Simulation summary

When marcasite-type NiAs₂ is calculated with LDA, the formation energy per atom is -0.25 eV per atom.